First-principles data

[r2SCANh] Zn₂P₂S₆ [C2/m]: magnetic moment per atom = 0.00 μB per atom
[r2SCAN+D3] Ta3SeI7 [P3m1]: magnetic moment per atom = 0.00 μB per atom
[r²SCAN] UMn₂Si₂ [I4/mmm]: magnetic moment per atom = 0.00 μB per atom
[r2SCAN+rVV10] ordered Ga₀.₂₅Al₀.₇₅As [P4̄m2]: magnetic moment per atom = 0.00 μB per atom
[r2SCAN+rVV10] Zr₂Ti₃MoCu₂ [P4mm]: magnetic moment per atom = 0.00 μB per atom
[r²SCAN] LiHfOsSb [F4̄3m]: magnetic moment per atom = 0.00 μB per atom
[r²SCAN] La₃Ru₄Cu₂Ga₉ [Cmmm]: magnetic moment per atom = 0.00 μB per atom
[r²SCAN] MnOs [Pm3̄m]: magnetic moment per atom = 1.51 μB per atom
[PBE] YbAgSb [Pnma]: magnetic moment per atom = 0.00 μB per atom
[r²SCAN] Ba2Cu2CdS4 [P-4m2]: magnetic moment per atom = 0.00 μB per atom
[PBE] BaAl₂O₄ [I4̄]: magnetic moment per atom = 0.00 μB per atom
[r²SCAN] BeMoN₂ [R3m]: magnetic moment per atom = 0.00 μB per atom
[r2SCAN+rVV10] LuAcS₃ [Pnma]: magnetic moment per atom = 0.00 μB per atom
[r²SCAN] La₃Co₂Si₂N₃ [I4/mmm]: magnetic moment per atom = 0.00 μB per atom
[r2SCAN+rVV10] NbO₂Br [Ama2]: magnetic moment per atom = 0.00 μB per atom
[PBE] LaCuO2 [Pnnm]: magnetic moment per atom = 0.00 μB per atom